According to HSE06, interstitial N in BN in F-43m (charge 0, spin 1/2, about D2 symmetry, nucleus: B with 4 N at 1.56 to 1.58 Å, 2.87 Å from the atom with the most spin, mean of 4 alike) (remark: in a test radical the isotropic part was over 25% off the all-electron value) has a smallest-magnitude ¹¹B A-tensor principal component of -1.03 MHz, an intermediate-magnitude principal value of A(¹¹B) of 1.06 MHz, a boron-11 HFC principal value (largest in magnitude) of -1.13 MHz and a core spin-polarisation contribution to the ¹¹B Fermi contact term of 0.02 MHz.